Simulation summary

Cd5Hg2S6Se (Imm2, #44), neutral S antisite on the Hg site (S_Hg) (next to 4 S), 28-atom cell, from the pure elements
functional: r2SCAN+D3(BJ)-ATM
remark: doubtful: it includes the strain energy of another functional's geometry
formation energy: 1.8 eV

CaMg6ZnO8 (P4/mmm, #123), neutral interstitial Li (Li_i), 32-atom cell, from the pure elements
functional: SevenNet-0 (machine-learned potential)
formation energy: 2.6 eV

MgLaSb2 (P4/nmm), neutral La vacancy, 64-atom cell, from the pure elements
functional: GGA-PBEsol
formation energy: 2.6 eV

Sr6ZnIn (C2/m, #12), neutral interstitial H (H_i), 32-atom cell, from the pure elements
functional: PET-OMat-S (machine-learned potential)
formation energy: -0.7 eV

CuGa4AlO8 (F-43m, #216), neutral Al antisite on the Ga site (Al_Ga), 28-atom cell, from the pure elements
functional: LDA
remark: doubtful: it includes the strain energy of another functional's geometry
formation energy: -3.0 eV

FePtNi (P4mm, #99), neutral Fe antisite on the Pt site (Fe_Pt) (next to 5 Ni and 8 Pt), 24-atom cell, from the pure elements
functional: optB86b-vdW
remark: doubtful: it includes the strain energy of another functional's geometry
formation energy: -0.1 eV

TaMo (P4/nmm, #129), neutral interstitial O (O_i), 32-atom cell, Ta-rich
functional: HSE
remark: doubtful: it includes the strain energy of another functional's geometry
formation energy: -1.8 eV

ZrTiI4, neutral Zr vacancy (V_Zr) in a sheet, 36-atom cell, from the pure elements
functional: GGA-PBEsol
formation energy: 1.4 eV